DFT results

With DFT (r2SCAN), we obtain for hexagonal yttrium zirconium nitride Y5ZrN6 (space group No. 194) a calculated energy gap of 0.00 eV.
Calculations on trigonal Si7C7H (space group No. 164) with r2SCAN+rVV10 yield a calculated energy gap of 2.14 eV.
With hybrid DFT (HSE06), we obtain for triclinic magnesium hafnium tin iodide Mg2HfSn3I14 (space group No. 1) a calculated energy gap of 2.32 eV.
Calculations on Ba6OSe2F6 (space group P-31m) with hybrid DFT (HSE06) yield a calculated energy gap of 4.33 eV.
With hybrid DFT (HSE06), we obtain for triclinic GdAg14Cd6InSn6Te14Se14 (space group No. 1) a calculated energy gap of 0.59 eV.
With r2SCAN+rVV10, we obtain for tetragonal Mg3As2 (magnesium arsenide) (space group No. 122) a calculated energy gap of 1.73 eV. As measured, Mg3As2 (cubic, Ia-3) has a band gap of 2.6 eV.
With hybrid DFT (HSE06), we obtain for cubic thorium oxide Th4O7 (space group No. 227) a calculated energy gap of 0.00 eV.
With r2SCAN+U, we obtain for monoclinic Ca11CuCo8Ge12O48 (space group No. 5) a calculated energy gap of 1.57 eV.